{"formula": "Ag2MnF6", "sg": "P-3", "xc": "r²SCAN+U", "minimum manganese–fluorine bond distance d_min [Å]": 1.82, "minimum silver–fluorine bond distance d_min [Å]": 2.39}
{"formula": "LiTiTe2", "sg": "P-3m1", "xc": "DFT (r2SCAN)", "minimum titanium–tellurium bond distance d_min [Å]": 2.83, "minimum lithium–tellurium bond distance d_min [Å]": 2.93}
{"formula": "Pr5Ru2O12", "sg": "C2/m", "xc": "DFT (r2SCAN)", "minimum ruthenium–oxygen bond distance d_min [Å]": 1.94, "minimum praseodymium–oxygen bond distance d_min [Å]": 2.40}
{"formula": "Ca2RhNbO6", "sg": "P2_1/c", "xc": "DFT (r2SCAN)", "minimum niobium–oxygen bond distance d_min [Å]": 1.98, "minimum rhodium–oxygen bond distance d_min [Å]": 2.03, "minimum calcium–oxygen bond distance d_min [Å]": 2.33}
{"formula": "Rb2Pb(SeO4)2", "sg": "R-3m", "xc": "DFT (r2SCAN)", "minimum selenium–oxygen bond distance d_min [Å]": 1.63, "minimum lead–oxygen bond distance d_min [Å]": 2.66, "minimum rubidium–oxygen bond distance d_min [Å]": 2.73}
{"formula": "NaBiF6", "sg": "R-3", "xc": "DFT (r2SCAN)", "minimum bismuth–fluorine bond distance d_min [Å]": 2.00, "minimum sodium–fluorine bond distance d_min [Å]": 2.28}
{"formula": "AgCuIn2Se4", "sg": "I-42m", "xc": "r²SCAN+rVV10", "minimum copper–selenium bond distance d_min [Å]": 2.40, "minimum indium–selenium bond distance d_min [Å]": 2.61, "minimum silver–selenium bond distance d_min [Å]": 2.62}
{"formula": "rooseveltite (BiAsO4)", "xc": "DFT (r2SCAN)", "minimum arsenic–oxygen bond distance d_min [Å]": 1.67, "minimum bismuth–oxygen bond distance d_min [Å]": 2.32}